Computed values

According to HSE06 + Boltzmann transport with a constant mean free path, Li2AuGe (F-43m) (r2SCAN lattice parameters and atomic positions) (remark: not checked against measurements) has a transverse ordinary magnetoresistance Δρ/ρ0 (three-axis mean, B × mean free path = 100 T·nm) of 0.61 %, a transverse ordinary magnetoresistance Δρ/ρ0 (three-axis mean, B × mean free path = 1000 T·nm) of 20 %, an orbital magnetoresistance with field parallel to current (average of three axes, B times mean free path = 100 T nm) of 0.66 % and an orbital magnetoresistance with field parallel to current (average of three axes, B times mean free path = 1000 T nm) of 17 %.
According to r2SCAN + SOC + Boltzmann transport with a constant mean free path, ScNiGa2 (Cmcm) (r2SCAN-optimized geometry with lattice parameters a < c < b) (remark: not checked against measurements) has a transverse ordinary magnetoresistance Δρ/ρ0 (three-axis mean, B × mean free path = 100 T·nm) of 1.4 %, a transverse ordinary magnetoresistance Δρ/ρ0 (three-axis mean, B × mean free path = 1000 T·nm) of 29 %, an orbital magnetoresistance with field parallel to current (average of three axes, B times mean free path = 100 T nm) of 0.32 % and an orbital magnetoresistance with field parallel to current (average of three axes, B times mean free path = 1000 T nm) of 8.1 %.
At the r2SCAN + Boltzmann transport with a constant mean free path level, FeB-type YPt (r2SCAN-optimized geometry with lattice parameters b < c < a) (remark: not checked against measurements) shows a transverse ordinary magnetoresistance Δρ/ρ0 (three-axis mean, B × mean free path = 100 T·nm) of 1.8 %, a transverse ordinary magnetoresistance Δρ/ρ0 (three-axis mean, B × mean free path = 1000 T·nm) of 53 %, an orbital magnetoresistance with field parallel to current (average of three axes, B times mean free path = 100 T nm) of 1.1 % and an orbital magnetoresistance with field parallel to current (average of three axes, B times mean free path = 1000 T nm) of 22 %.
According to r2SCAN + SOC + Boltzmann transport with a constant mean free path, CaGa4 (I4/mmm) (r2SCAN lattice parameters and atomic positions) (remark: not checked against measurements) has a transverse ordinary magnetoresistance Δρ/ρ0 (three-axis mean, B × mean free path = 100 T·nm) of 4.2 %, a transverse ordinary magnetoresistance Δρ/ρ0 (three-axis mean, B × mean free path = 1000 T·nm) of 72 %, an orbital magnetoresistance with field parallel to current (average of three axes, B times mean free path = 100 T nm) of 2.4 % and an orbital magnetoresistance with field parallel to current (average of three axes, B times mean free path = 1000 T nm) of 31 %.
According to r2SCAN + SOC + Boltzmann transport with a constant mean free path, KCu4As2 (R-3m) (r2SCAN lattice parameters and atomic positions) (remark: not checked against measurements) has a transverse ordinary magnetoresistance Δρ/ρ0 (three-axis mean, B × mean free path = 100 T·nm) of 1.2 %, a transverse ordinary magnetoresistance Δρ/ρ0 (three-axis mean, B × mean free path = 1000 T·nm) of 44 %, an orbital magnetoresistance with field parallel to current (average of three axes, B times mean free path = 100 T nm) of 1.0 % and an orbital magnetoresistance with field parallel to current (average of three axes, B times mean free path = 1000 T nm) of 15 %.
At the PBEsol + Boltzmann transport with a constant mean free path level, NiPdTe (Pnma) (r2SCAN-optimized geometry with lattice parameters b < c < a) (remark: not checked against measurements) shows a transverse ordinary magnetoresistance Δρ/ρ0 (three-axis mean, B × mean free path = 100 T·nm) of 2.4 %, a transverse ordinary magnetoresistance Δρ/ρ0 (three-axis mean, B × mean free path = 1000 T·nm) of 50 %, an orbital magnetoresistance with field parallel to current (average of three axes, B times mean free path = 100 T nm) of 1.7 % and an orbital magnetoresistance with field parallel to current (average of three axes, B times mean free path = 1000 T nm) of 29 %.
According to r2SCAN + Boltzmann transport with a constant mean free path, Nb3Te4 (P6_3/m) (r2SCAN lattice parameters and atomic positions) (remark: not checked against measurements; without dispersion, so weakly bound layers or chains may lie too far apart) has a transverse ordinary magnetoresistance Δρ/ρ0 (three-axis mean, B × mean free path = 100 T·nm) of 1.4 %, a transverse ordinary magnetoresistance Δρ/ρ0 (three-axis mean, B × mean free path = 1000 T·nm) of 57 %, an orbital magnetoresistance with field parallel to current (average of three axes, B times mean free path = 100 T nm) of 0.69 % and an orbital magnetoresistance with field parallel to current (average of three axes, B times mean free path = 1000 T nm) of 18 %.
At the PBEsol + Boltzmann transport with a constant mean free path level, TlTe (thallium monotelluride) (I4/mcm) (r2SCAN lattice parameters and atomic positions) (remark: not checked against measurements; without dispersion, so weakly bound layers or chains may lie too far apart) shows a transverse ordinary magnetoresistance Δρ/ρ0 (three-axis mean, B × mean free path = 100 T·nm) of 4.8 %, a transverse ordinary magnetoresistance Δρ/ρ0 (three-axis mean, B × mean free path = 1000 T·nm) of 77 %, an orbital magnetoresistance with field parallel to current (average of three axes, B times mean free path = 100 T nm) of 2.5 % and an orbital magnetoresistance with field parallel to current (average of three axes, B times mean free path = 1000 T nm) of 22 %.
According to PBEsol + Boltzmann transport with a constant mean free path, Rh3Bi2S2 (C2/m) (r2SCAN structure, axes c < b < a) (remark: not checked against measurements) has a transverse ordinary magnetoresistance Δρ/ρ0 (three-axis mean, B × mean free path = 100 T·nm) of 1.2 %, a transverse ordinary magnetoresistance Δρ/ρ0 (three-axis mean, B × mean free path = 1000 T·nm) of 43 %, an orbital magnetoresistance with field parallel to current (average of three axes, B times mean free path = 100 T nm) of 0.46 % and an orbital magnetoresistance with field parallel to current (average of three axes, B times mean free path = 1000 T nm) of 13 %.
According to LAK + Boltzmann transport with a constant mean free path, SrAl2Si2 (P-3m1) (r2SCAN lattice parameters and atomic positions) (remark: not checked against measurements; its Fermi surface is small, so slight doping could change this greatly) has a transverse ordinary magnetoresistance Δρ/ρ0 (three-axis mean, B × mean free path = 100 T·nm) of 8.5 %, a transverse ordinary magnetoresistance Δρ/ρ0 (three-axis mean, B × mean free path = 1000 T·nm) of 340 %, an orbital magnetoresistance with field parallel to current (average of three axes, B times mean free path = 100 T nm) of 2.3 % and an orbital magnetoresistance with field parallel to current (average of three axes, B times mean free path = 1000 T nm) of 20 %.
At the LAK + Boltzmann transport with a constant mean free path level, Rh2Si (Pnma) (r2SCAN structure, axes b < a < c) (remark: not checked against measurements) shows a transverse ordinary magnetoresistance Δρ/ρ0 (three-axis mean, B × mean free path = 100 T·nm) of 3.0 %, a transverse ordinary magnetoresistance Δρ/ρ0 (three-axis mean, B × mean free path = 1000 T·nm) of 70 %, an orbital magnetoresistance with field parallel to current (average of three axes, B times mean free path = 100 T nm) of 1.3 % and an orbital magnetoresistance with field parallel to current (average of three axes, B times mean free path = 1000 T nm) of 24 %.
At the r2SCAN + SOC + Boltzmann transport with a constant mean free path level, Hf3As2 (Pnma) (r2SCAN-optimized geometry with lattice parameters b < c < a) (remark: not checked against measurements) shows a transverse ordinary magnetoresistance Δρ/ρ0 (three-axis mean, B × mean free path = 100 T·nm) of 2.7 %, a transverse ordinary magnetoresistance Δρ/ρ0 (three-axis mean, B × mean free path = 1000 T·nm) of 58 %, an orbital magnetoresistance with field parallel to current (average of three axes, B times mean free path = 100 T nm) of 0.81 % and an orbital magnetoresistance with field parallel to current (average of three axes, B times mean free path = 1000 T nm) of 13 %.
At the LAK + Boltzmann transport with a constant mean free path level, SnP (I4mm) (r2SCAN structure) (remark: not checked against measurements) shows a transverse ordinary magnetoresistance Δρ/ρ0 (three-axis mean, B × mean free path = 100 T·nm) of 0.26 %, a transverse ordinary magnetoresistance Δρ/ρ0 (three-axis mean, B × mean free path = 1000 T·nm) of 12 %, an orbital magnetoresistance with field parallel to current (average of three axes, B times mean free path = 100 T nm) of 0.055 % and an orbital magnetoresistance with field parallel to current (average of three axes, B times mean free path = 1000 T nm) of 2.4 %.
According to HSE06 + Boltzmann transport with a constant mean free path, SrPdSn3 (I4mm) (r2SCAN lattice parameters and atomic positions) (remark: not checked against measurements) has a transverse ordinary magnetoresistance Δρ/ρ0 (three-axis mean, B × mean free path = 100 T·nm) of 2.7 %, a transverse ordinary magnetoresistance Δρ/ρ0 (three-axis mean, B × mean free path = 1000 T·nm) of 60 %, an orbital magnetoresistance with field parallel to current (average of three axes, B times mean free path = 100 T nm) of 1.6 % and an orbital magnetoresistance with field parallel to current (average of three axes, B times mean free path = 1000 T nm) of 24 %.
At the LAK + Boltzmann transport with a constant mean free path level, La2Pd2In (P4/mbm) (r2SCAN lattice parameters and atomic positions) (remark: not checked against measurements) shows a transverse ordinary magnetoresistance Δρ/ρ0 (three-axis mean, B × mean free path = 100 T·nm) of 3.9 %, a transverse ordinary magnetoresistance Δρ/ρ0 (three-axis mean, B × mean free path = 1000 T·nm) of 74 %, an orbital magnetoresistance with field parallel to current (average of three axes, B times mean free path = 100 T nm) of 1.8 % and an orbital magnetoresistance with field parallel to current (average of three axes, B times mean free path = 1000 T nm) of 26 %.
According to r2SCAN + Boltzmann transport with a constant mean free path, LaCu4P3 (P4/nmm) (r2SCAN lattice parameters and atomic positions) (remark: not checked against measurements) has a transverse ordinary magnetoresistance Δρ/ρ0 (three-axis mean, B × mean free path = 100 T·nm) of 4.5 %, a transverse ordinary magnetoresistance Δρ/ρ0 (three-axis mean, B × mean free path = 1000 T·nm) of 74 %, an orbital magnetoresistance with field parallel to current (average of three axes, B times mean free path = 100 T nm) of 1.2 % and an orbital magnetoresistance with field parallel to current (average of three axes, B times mean free path = 1000 T nm) of 12 %.
According to HSE06 + Boltzmann transport with a constant mean free path, In3S4 (Fd-3m) (r2SCAN lattice parameters and atomic positions) (remark: not checked against measurements) has a transverse ordinary magnetoresistance Δρ/ρ0 (three-axis mean, B × mean free path = 100 T·nm) of 0.27 %, a transverse ordinary magnetoresistance Δρ/ρ0 (three-axis mean, B × mean free path = 1000 T·nm) of 12 %, an orbital magnetoresistance with field parallel to current (average of three axes, B times mean free path = 100 T nm) of 0.25 % and an orbital magnetoresistance with field parallel to current (average of three axes, B times mean free path = 1000 T nm) of 9.1 %.
According to r2SCAN + SOC + Boltzmann transport with a constant mean free path, primitive tetragonal LuRh4B4 (r2SCAN lattice parameters and atomic positions) (remark: not checked against measurements) has a transverse ordinary magnetoresistance Δρ/ρ0 (three-axis mean, B × mean free path = 100 T·nm) of 2.1 %, a transverse ordinary magnetoresistance Δρ/ρ0 (three-axis mean, B × mean free path = 1000 T·nm) of 46 %, an orbital magnetoresistance with field parallel to current (average of three axes, B times mean free path = 100 T nm) of 0.77 % and an orbital magnetoresistance with field parallel to current (average of three axes, B times mean free path = 1000 T nm) of 15 %.
According to r2SCAN + Boltzmann transport with a constant mean free path, LaAl2Ge2 (P-3m1) (r2SCAN lattice parameters and atomic positions) (remark: not checked against measurements) has a transverse ordinary magnetoresistance Δρ/ρ0 (three-axis mean, B × mean free path = 100 T·nm) of 0.82 %, a transverse ordinary magnetoresistance Δρ/ρ0 (three-axis mean, B × mean free path = 1000 T·nm) of 36 %, an orbital magnetoresistance with field parallel to current (average of three axes, B times mean free path = 100 T nm) of 0.58 % and an orbital magnetoresistance with field parallel to current (average of three axes, B times mean free path = 1000 T nm) of 28 %.
At the r2SCAN + Boltzmann transport with a constant mean free path level, ScPd2Ga (Fm-3m) (r2SCAN structure) (remark: not checked against measurements; the lattice has imaginary phonons at 295 K in one or more functionals) shows a transverse ordinary magnetoresistance Δρ/ρ0 (three-axis mean, B × mean free path = 100 T·nm) of 0.92 %, a transverse ordinary magnetoresistance Δρ/ρ0 (three-axis mean, B × mean free path = 1000 T·nm) of 27 %, an orbital magnetoresistance with field parallel to current (average of three axes, B times mean free path = 100 T nm) of 0.31 % and an orbital magnetoresistance with field parallel to current (average of three axes, B times mean free path = 1000 T nm) of 8.1 %.
At the PBEsol + Boltzmann transport with a constant mean free path level, Ag5Pb2O6 (P-31m) (r2SCAN lattice parameters and atomic positions) (remark: not checked against measurements) shows a transverse ordinary magnetoresistance Δρ/ρ0 (three-axis mean, B × mean free path = 100 T·nm) of 0.13 %, a transverse ordinary magnetoresistance Δρ/ρ0 (three-axis mean, B × mean free path = 1000 T·nm) of 10 %, an orbital magnetoresistance with field parallel to current (average of three axes, B times mean free path = 100 T nm) of 0.008 % and an orbital magnetoresistance with field parallel to current (average of three axes, B times mean free path = 1000 T nm) of 0.41 %.
At the LAK + Boltzmann transport with a constant mean free path level, Ti2PbC MAX phase (r2SCAN lattice parameters and atomic positions) (remark: not checked against measurements) shows a transverse ordinary magnetoresistance Δρ/ρ0 (three-axis mean, B × mean free path = 100 T·nm) of 1.2 %, a transverse ordinary magnetoresistance Δρ/ρ0 (three-axis mean, B × mean free path = 1000 T·nm) of 36 %, an orbital magnetoresistance with field parallel to current (average of three axes, B times mean free path = 100 T nm) of 0.64 % and an orbital magnetoresistance with field parallel to current (average of three axes, B times mean free path = 1000 T nm) of 10 %.
According to r2SCAN + Boltzmann transport with a constant mean free path, Hf2PdH2 (I4/mmm) (r2SCAN lattice parameters and atomic positions) (remark: not checked against measurements) has a transverse ordinary magnetoresistance Δρ/ρ0 (three-axis mean, B × mean free path = 100 T·nm) of 1.1 %, a transverse ordinary magnetoresistance Δρ/ρ0 (three-axis mean, B × mean free path = 1000 T·nm) of 33 %, an orbital magnetoresistance with field parallel to current (average of three axes, B times mean free path = 100 T nm) of 0.53 % and an orbital magnetoresistance with field parallel to current (average of three axes, B times mean free path = 1000 T nm) of 14 %.
According to r2SCAN + SOC + Boltzmann transport with a constant mean free path, CsCl-type LaAg (Pm-3m) (r2SCAN lattice parameters and atomic positions) (remark: not checked against measurements; the lattice has imaginary phonons at 295 K in one or more functionals) has a transverse ordinary magnetoresistance Δρ/ρ0 (three-axis mean, B × mean free path = 100 T·nm) of 0.30 %, a transverse ordinary magnetoresistance Δρ/ρ0 (three-axis mean, B × mean free path = 1000 T·nm) of 17 %, an orbital magnetoresistance with field parallel to current (average of three axes, B times mean free path = 100 T nm) of 0.073 % and an orbital magnetoresistance with field parallel to current (average of three axes, B times mean free path = 1000 T nm) of 2.8 %.
According to HSE06 + Boltzmann transport with a constant mean free path, ScCu4Sn (F-43m) (r2SCAN lattice parameters and atomic positions) (remark: not checked against measurements; the lattice has imaginary phonons at 295 K in one or more functionals) has a transverse ordinary magnetoresistance Δρ/ρ0 (three-axis mean, B × mean free path = 100 T·nm) of 1.6 %, a transverse ordinary magnetoresistance Δρ/ρ0 (three-axis mean, B × mean free path = 1000 T·nm) of 32 %, an orbital magnetoresistance with field parallel to current (average of three axes, B times mean free path = 100 T nm) of 0.99 % and an orbital magnetoresistance with field parallel to current (average of three axes, B times mean free path = 1000 T nm) of 15 %.
According to r2SCAN + Boltzmann transport with a constant mean free path, AlB2-type NbB2 (P6/mmm) (r2SCAN structure) (remark: not checked against measurements) has a transverse ordinary magnetoresistance Δρ/ρ0 (three-axis mean, B × mean free path = 100 T·nm) of 1.0 %, a transverse ordinary magnetoresistance Δρ/ρ0 (three-axis mean, B × mean free path = 1000 T·nm) of 24 %, an orbital magnetoresistance with field parallel to current (average of three axes, B times mean free path = 100 T nm) of 0.41 % and an orbital magnetoresistance with field parallel to current (average of three axes, B times mean free path = 1000 T nm) of 13 %.
According to HSE06 + Boltzmann transport with a constant mean free path, BaPdSn3 (I4mm) (r2SCAN structure) (remark: not checked against measurements) has a transverse ordinary magnetoresistance Δρ/ρ0 (three-axis mean, B × mean free path = 100 T·nm) of 2.2 %, a transverse ordinary magnetoresistance Δρ/ρ0 (three-axis mean, B × mean free path = 1000 T·nm) of 53 %, an orbital magnetoresistance with field parallel to current (average of three axes, B times mean free path = 100 T nm) of 1.4 % and an orbital magnetoresistance with field parallel to current (average of three axes, B times mean free path = 1000 T nm) of 22 %.
At the HSE06 + Boltzmann transport with a constant mean free path level, Mo6SbS8 (R-3) (r2SCAN lattice parameters and atomic positions) (remark: not checked against measurements) shows a transverse ordinary magnetoresistance Δρ/ρ0 (three-axis mean, B × mean free path = 100 T·nm) of 1.7 %, a transverse ordinary magnetoresistance Δρ/ρ0 (three-axis mean, B × mean free path = 1000 T·nm) of 40 %, an orbital magnetoresistance with field parallel to current (average of three axes, B times mean free path = 100 T nm) of 0.87 % and an orbital magnetoresistance with field parallel to current (average of three axes, B times mean free path = 1000 T nm) of 21 %.
At the r2SCAN + SOC + Boltzmann transport with a constant mean free path level, B2 ScPt (r2SCAN lattice parameters and atomic positions) (remark: not checked against measurements; the lattice has imaginary phonons at 295 K in one or more functionals) shows a transverse ordinary magnetoresistance Δρ/ρ0 (three-axis mean, B × mean free path = 100 T·nm) of 0.33 %, a transverse ordinary magnetoresistance Δρ/ρ0 (three-axis mean, B × mean free path = 1000 T·nm) of 13 %, an orbital magnetoresistance with field parallel to current (average of three axes, B times mean free path = 100 T nm) of 0.072 % and an orbital magnetoresistance with field parallel to current (average of three axes, B times mean free path = 1000 T nm) of 3.7 %.
According to HSE06 + Boltzmann transport with a constant mean free path, Y3Ge4 (Cmcm) (r2SCAN-relaxed structure, a < b < c) (remark: not checked against measurements) has a transverse ordinary magnetoresistance Δρ/ρ0 (three-axis mean, B × mean free path = 100 T·nm) of 1.6 %, a transverse ordinary magnetoresistance Δρ/ρ0 (three-axis mean, B × mean free path = 1000 T·nm) of 39 %, an orbital magnetoresistance with field parallel to current (average of three axes, B times mean free path = 100 T nm) of 0.67 % and an orbital magnetoresistance with field parallel to current (average of three axes, B times mean free path = 1000 T nm) of 8.7 %.
At the HSE06 + Boltzmann transport with a constant mean free path level, Hf2Ni3Si4 (Cmce) (r2SCAN structure, axes a < c < b) (remark: not checked against measurements) shows a transverse ordinary magnetoresistance Δρ/ρ0 (three-axis mean, B × mean free path = 100 T·nm) of 1.7 %, a transverse ordinary magnetoresistance Δρ/ρ0 (three-axis mean, B × mean free path = 1000 T·nm) of 46 %, an orbital magnetoresistance with field parallel to current (average of three axes, B times mean free path = 100 T nm) of 0.67 % and an orbital magnetoresistance with field parallel to current (average of three axes, B times mean free path = 1000 T nm) of 13 %.
According to HSE06 + Boltzmann transport with a constant mean free path, LiIr3 (Imm2) (r2SCAN-optimized geometry with lattice parameters a < c < b) (remark: not checked against measurements) has a transverse ordinary magnetoresistance Δρ/ρ0 (three-axis mean, B × mean free path = 100 T·nm) of 0.83 %, a transverse ordinary magnetoresistance Δρ/ρ0 (three-axis mean, B × mean free path = 1000 T·nm) of 27 %, an orbital magnetoresistance with field parallel to current (average of three axes, B times mean free path = 100 T nm) of 0.22 % and an orbital magnetoresistance with field parallel to current (average of three axes, B times mean free path = 1000 T nm) of 6.1 %.